Computed values

Formula & Symmetry & Method & Elastic constant C44 [GPa] & Poisson's ratio (Hill average) & Longitudinal speed of sound in a polycrystal [km/s] & Transverse speed of sound in a polycrystal [km/s] & Elastic Debye temperature [K] \\
\hline
NiSe & F-43m & PBEsol & 14.81 & 0.448 & 4.333 & 1.333 & 172.3 \\